| crystal | symmetry | theory | result |
|---|---|---|---|
| Zr$_{3}$Ni$_{4}$Ge$_{2}$Si$_{2}$ | #71 | r2SCAN meta-GGA | quadrupole coupling size (Ge) 36.0 MHz; highest NQR line (Ge) 5.98 MHz; field gradient Vzz (Si) -1.87 ×10²¹ V/m²; field gradient's asymmetry (Si) 0.57 |
| Sc$_{5}$Ru$_{6}$Si | #71 | r2SCAN meta-GGA | resistivity times mean free path along worst axis 24.7 ×10⁻¹⁶ Ω m² |